DFT results

monoclinic TaCN3 (C2/m) by r2SCAN+rVV10 => formation energy -0.58 eV per atom
rhombohedral MgCaSe2 (R-3m) by r2SCAN+rVV10 => shear modulus 39 GPa, Young's modulus 96 GPa
orthorhombic TiBN2 (Pca21) by r2SCAN meta-GGA => volume 7.8 Å³ per atom
Y3BO3N2 (R3m) by r2SCAN meta-GGA => density 4.67 g/cm³, cohesive energy 6.86 eV/atom
orthorhombic Al3FeSi2 (Pbcn) by r2SCAN meta-GGA => formation energy -0.15 eV per atom
monoclinic ZrCr2NiO6 (Pc) by r2SCAN+U => magnetic moment 0.00 μB per atom
tetragonal MnMo2B2 (P4/mbm), (210) facet by r2SCAN+rVV10 => surface energy 3.59 J/m²
triclinic Cu3Ag2O6 (P-1) by r2SCAN meta-GGA => bulk modulus 86 GPa
K6Ag6BrF23 (Cm) by r2SCAN meta-GGA => volume 17.1 Å³ per atom
orthorhombic Th3ScP2O3N (Imm2) by r2SCAN meta-GGA => shear modulus 58 GPa, Young's modulus 149 GPa
B2PS (P-3m1) by r2SCAN+rVV10 => bulk modulus 77 GPa
orthorhombic WOSe (Pmm2) by r2SCAN+rVV10 => density 9.38 g/cm³, energy above competing phases 163 meV/atom, cohesive energy 5.87 eV/atom, states at Fermi level 0.11 per eV per atom
orthorhombic CoMn2Y (Cmcm) by r2SCAN meta-GGA => volume 17.4 Å³ per atom
CoGa4Al (I4/mcm), (100) surface, no spin by r2SCAN meta-GGA => work function 4.32 eV
AgGeSiTe4 (P2/c) by r2SCAN+rVV10 => density 5.38 g/cm³, energy above competing phases 25 meV/atom, cohesive energy 3.20 eV/atom
orthorhombic Ru2P2Se (Pbcn) by r2SCAN+rVV10 => volume 15.8 Å³ per atom